DFT results

| Formula | Space group | Functional | Remark | Mixing enthalpy with respect to F-43m HgSe and F-43m HgS [meV per atom] |
|---|---|---|---|---|
| Hg4SSe3 | P-43m | AM05 | doubtful: it includes the strain energy of another functional's geometry | 3.717 |